First-principles data

With DFT-r2SCAN, we obtain for the C_N defect in delta′-Ti2N (10% C doping) a D(E) averaged from about 0.4 eV below to about 0.4 eV above EF of 0.453 states/eV per atom.
Calculations on the (110) face of rock salt RbBr (t_film = 14.5 Å) with DFT-r2SCAN yield a calculated minimum direct band gap of 4.520 eV. In the lab, bulk RbBr (rocksalt, Fm-3m) shows a band gap of 7.4 eV.
With DFT-PBE, we obtain for the (110) face of B2 VFe (t_film = 10.2 Å) (remark: doubtful) a surface energy per unit area of 2.40 J m-2.
Calculations on a neutral Cs vacancy (3-fold site) in Cs5AgSe3 (P31m) (27-atom cell) with HSEsol yield a calculated largest energy gap near the Fermi level of 1.457 eV, a calculated gap between the highest occupied and lowest unoccupied levels of 0.157 eV, a net spin magnetic moment per cell of 1 μ_B and a maximum spin magnetic moment on a single atom of 0.071 μ_B.
Calculations on the (10-10) face of epsilon-TiO (t_film = 7.1 Å) with DFT-r2SCAN yield an E_vac − EF of 3.71 eV. Measurements on TiO (phase not stated) find a work function of 4.7 eV (photoemission spectroscopy).
With PET-OMat-S (machine-learned potential), we obtain for the (001) face of Ni3In2Bi2 (C2/m) (t_film = 15.4 Å) a surface energy per unit area of 0.68 J m-2.
With DFT-PBE, we obtain for the (11-20) face of NiAs2O6 (P-31m) (t_film = 7.3 Å) a surface energy per unit area of 1.02 J m-2.
Calculations on a (001) film of HfGe2 (about 9 Å thick) with SCAN yield a D(E) averaged from about 0.2 eV below to about 0.2 eV above EF of 0.335 states/eV per atom.
With PBE+D3(BJ), we obtain for ordered InTe0.75S0.25 (Pm) a crystallographic density Dx of 5.481 g/cm3, an average nearest-neighbor distance ⟨dNN⟩ of 2.730 Å, an a-axis lattice constant of 7.286 Å, a unit-cell edge length b of 4.217 Å, a c lattice constant of 8.952 Å and a β (conventional cell) of 105.7 deg.
Calculations on the (100) face of TaW (Cmmm) (t_film = 8.0 Å) with DFT-r2SCAN yield an E_vac − EF of 3.97 eV.
With DFT-PBEsol, we obtain for FeCoPt2 (Pmmm) a νH of 0.303, a polycrystalline longitudinal sound velocity of 4.912 km/s, a transverse sound velocity vt of the polycrystalline aggregate of 2.611 km/s and a ΘD (elastic) of 367.7 K.
Calculations on the (110) face of B2 NiAl (Pm-3m) (t_film = 6.1 Å) with revPBE yield a D(E) averaged from about 0.2 eV below to about 0.2 eV above EF of 0.554 states/eV per atom.
Calculations on the Sb_S defect in ZnGeCS (I2_12_12_1) (1 out of 8) with DFT-PBEsol yield a ΔE_sub of 2.72 eV.
With DFT-r2SCAN, we obtain for the Cu_i^0 defect in gray tin (Sn) (cell size N_atoms = 32) a D(E) averaged from about 0.4 eV below to about 0.4 eV above EF of 0.133 states/eV per atom.
Calculations on the (10-10) face of WCu5 (P6_322) (t_film = 7.7 Å) with EAM (force field) yield a surface energy per unit area of 2.06 J m-2.
With DFT-PBE, we obtain for Al5InP2As3Sb (P1) an average volume per atom of 24.4 Å^3/atom.